When NiSi in P4/nmm is calculated with PBEsol, the formation enthalpy is -0.55 eV atom⁻¹. Experimentally, NiSi (Pnma) has a formation enthalpy of -20.6 kcal/mol (298 K).

We ran r2SCAN on Ba2Bi2O2Te3 in C2/m (in the Ba2Bi2O2Se3 lattice) and found that its static dielectric constant κ is 25.3.

We ran WC on Sr2Cu3AgTe4 in C222 (remark: doubtful: it includes the strain energy of another functional's geometry) and found that its formation enthalpy is -0.61 eV atom⁻¹.

When Zn5S3Te2 in C2 is calculated with HSE06, the average volume per atom is 23.2 Å^3/atom.

When AgCu5Sn2 in Amm2 is calculated with OFR2, the computed bandgap is 0.00 eV.

When GaAlBSb3 in Imm2 is calculated with HSE06 (remark: without LO-TO splitting), the highest-frequency Γ mode without LO–TO splitting is 521 cm⁻¹.

When Ta2WNb in F-43m is calculated with LDA, the average volume per atom is 16.5 Å^3/atom.

When SrMg2As2 in P-3m1 is calculated with GW (G₀W₀@PBEsol), the computed minimum direct band gap is 2.353 eV.

When perovskite KZnF3 in Pm-3m ((001) plane strained biaxially by +1.5%) is calculated with PBEsol, the lowest q = 0 optical phonon frequency ν_opt (minus sign if imaginary) is 111.3 cm⁻¹.

When hawleyite (CdS) (+1% [110] uniaxial strain) is calculated with GLLB-SC, the computed minimum direct band gap is 2.248 eV. Experiment gives unstrained CdS (sphalerite, F-43m) a band gap of 2.42 eV (298 K).

When MgSe in R3m (+3% [1-100] uniaxial strain) is calculated with PBEsol+D3(BJ), the strain energy is 2.888 meV/atom and the axial stress under uniaxial loading (tensile positive) is 1.208 GPa.

We ran r2SCAN on CdSiCl6 in R-3 and found that its static dielectric constant κ is 11.6.